First-principles data

α-cristobalite SiO2(101) with 4.9 single silanols per nm², band of the Si-O stretch of OH bonded to Si (mixed with the motion of the slab's own bonds; bend of OH bonded to Si; the higher in wavenumber of 2 such; 2 modes per cell) at the reacting site before the step O-MoCl4* + N2H4 → O-MoCl3(NHNH2)* + HCl (earlier: MoCl5 binds at O-H and loses Cl as HCl), 1.6 nm² cell
functional: rev-vdW-DF2
remark: not checked against measurements
IR band intensity per simulation cell (electric field along the surface normal): 12 km/mol